{"formula": "O vacancy capturing one H in amorphous In-Sn-O (In:Sn = 1:1)", "case": "charge +1, with H bonded to Sn at 1.84 Å, Sn at 2.19 Å, In at 2.32 Å, and 2.50 Å from the nearest O", "xc": "r²SCAN", "remark": "a learned potential made the glass; this method's wavenumbers just missed their lab check", "highest harmonic wavenumber of H [cm-1]": 1531, "Bader charge of H [e]": -0.51}
{"formula": "O vacancy capturing one H in amorphous In-Ge-O (In:Ge = 5:1)", "case": "charge -1, with H bonded to In at 1.74 Å, and 2.74 Å from the nearest O", "xc": "r²SCAN", "remark": "a learned potential made the glass; this method's wavenumbers just missed their lab check", "highest harmonic wavenumber of H [cm-1]": 1700, "Bader charge of H [e]": -0.37}
{"formula": "single H at an O vacancy in amorphous In-Ga-Sn-Zn-O with atomic ratio In:Ga:Sn:Zn = 2:1:1:2", "case": "charge -1, with H bonded to Ga at 1.65 Å, and 2.48 Å from the nearest O", "xc": "r²SCAN", "remark": "a learned potential made the glass; this method's wavenumbers just missed their lab check", "highest harmonic wavenumber of H [cm-1]": 1566, "Bader charge of H [e]": -0.48}
{"formula": "interstitial H in amorphous In-Sn oxide (In:Sn = 5:1)", "case": "charge -1, with H bonded to In at 1.84 Å, In at 1.99 Å, and 2.50 Å from the nearest O", "xc": "r²SCAN", "remark": "a learned potential made the glass; this method's wavenumbers just missed their lab check", "highest harmonic wavenumber of H [cm-1]": 1507, "Bader charge of H [e]": -0.44}
{"formula": "interstitial H in non-crystalline In-Hf oxide of metal ratio In:Hf = 5:1", "case": "charge -1, with H bonded to In at 1.74 Å, In at 2.05 Å, and 2.43 Å from the nearest O", "xc": "r²SCAN", "remark": "a learned potential made the glass; this method's wavenumbers just missed their lab check", "highest harmonic wavenumber of H [cm-1]": 1830, "Bader charge of H [e]": -0.40}
{"formula": "O vacancy capturing one H in amorphous Sn-Zn-O (Sn:Zn = 2:1)", "case": "charge +1, with H bonded to Sn at 1.71 Å, and 2.24 Å from the nearest O", "xc": "r²SCAN", "remark": "a learned potential made the glass; this method's wavenumbers just missed their lab check", "highest harmonic wavenumber of H [cm-1]": 1940, "Bader charge of H [e]": -0.33}